formula & functional & result \\
\hline
cubic CdTe(111)A/trigonal GaPO4(0001) junction, coincidence cell 2 & r²SCAN+rVV10 & d_min (film–substrate) 2.16 Å \\
cubic RbCl(110)/monoclinic SrGa4O7(001) junction & r²SCAN+rVV10 & d_min (film–substrate) 2.28 Å \\
monoclinic As2Te3(100)/cubic Si(111) junction, coincidence cell 3 & r²SCAN+rVV10 & d_min (film–substrate) 2.39 Å \\
cubic Au(111)/monoclinic CaGa4O7(110) junction & r²SCAN+rVV10 & d_min (film–substrate) 2.21 Å; potential step due to the interface dipole -0.0219 eV \\